Simulation summary

[HSEsol] LaYO3 (R3c): magnetic moment = 0.0 μB/atom
[r²SCAN] SnO2 (Pbca): magnetic moment = 0.0 μB/atom
[r²SCAN+rVV10] Ni2IrPt2Cu9Ga2 (P2/m): magnetic moment = 0.0 μB/atom
[r²SCAN] YOF (Pnma): magnetic moment = 0.0 μB/atom
[r²SCAN+rVV10] Zn₂Al₄Cr₃Te₁₂ (C2/m, #12) (remark: the magnetic order is undecided): magnetic moment = 0.5 μB/atom
[r²SCAN] Ag3Pt3O8 (P41212) (remark: the magnetic order is undecided): magnetic moment = 0.1 μB/atom
[r²SCAN+rVV10] Ba₃SiO (R3̄, #148) (remark: the magnetic order is undecided): magnetic moment = 0.0 μB/atom
[r²SCAN] SrLa₁₂Sn₂TcO₂₄ (R3̄, #148) (remark: the magnetic order is undecided): magnetic moment = 0.1 μB/atom
[r²SCAN] CsPd2Pt4Si4 (I4/mmm): magnetic moment = 0.0 μB/atom
[r²SCAN+D4] La6SiTe5 (P-3m1): magnetic moment = 0.0 μB/atom
[r²SCANh] Hf₅Zr₁₅O₃₇S (P1, #1): magnetic moment = 0.0 μB/atom
[r²SCAN] NbV5Ni4Si2 (Imma): magnetic moment = 0.0 μB/atom
[HSE06+D3] Mg3Mo2Se7 (P312): magnetic moment = 0.0 μB/atom
[r²SCAN] Ba2Au12Ge7 (P-3): magnetic moment = 0.0 μB/atom
[HSE] GdTiNbO6 (P21/c) (remark: the magnetic order is undecided): magnetic moment = 0.0 μB/atom
[r²SCAN] Zr6C3Bi2H4 (R-3m): magnetic moment = 0.0 μB/atom
[r²SCAN] Pa₂CuAu₃ (Fmmm, #69) (remark: the magnetic order is undecided): magnetic moment = 0.0 μB/atom
[GGA-PBEsol] ScGe₃ (Cmcm, #63): magnetic moment = 0.0 μB/atom
[r²SCAN+rVV10] MoHg₇P₁₃ (P3̄, #147) (remark: the magnetic order is undecided): magnetic moment = 0.0 μB/atom
[r²SCAN] AgIn2PN4 (Pmn21): magnetic moment = 0.0 μB/atom
[r²SCAN] TaNiGa (Imma, #74): magnetic moment = 0.1 μB/atom
[r²SCAN] Cd₇Zn₂₄GeSiTe₃₁ (R3m, #160): magnetic moment = 0.0 μB/atom
[r²SCAN+U] Ni17Rh2O20 (P1): magnetic moment = 0.1 μB/atom
[r²SCAN] SrCu2Si (Cmcm): magnetic moment = 0.0 μB/atom